First-principles data

RbFeF4 in R3m by r2SCAN → calculated density 3.99 g/cm3, energy above the convex hull of competing phases 38 meV/atom, crystal binding energy relative to isolated atoms 4.27 eV/atom
Co1 Mg1 Ni1 in Imma by r2SCAN → calculated density 5.96 g/cm3, energy above the convex hull of competing phases 29 meV/atom, crystal binding energy relative to isolated atoms 3.76 eV/atom, electronic DOS g(E_F) 0.52 per eV per atom
K1 Lu1 Se2 in I4_1/amd, spin-restricted by r2SCAN → theoretical minimum direct energy gap 2.20 eV
bismuth oxyfluoride (BiOF) in Pnma by r2SCAN → formation enthalpy -1.9 eV/atom
lutetium carbodiimide (Lu2(CN2)3) in R-3c by r2SCAN → formation enthalpy -0.9 eV/atom
Sb1 Se1 Th1 in P4/nmm by HSEsol → theoretical bandgap energy 0.0 eV
EuInGeH in P3m1 by r2SCAN → B_0 48 GPa
Ag2 I6 Te1 in C2 by HSE06 → theoretical minimum direct energy gap 1.76 eV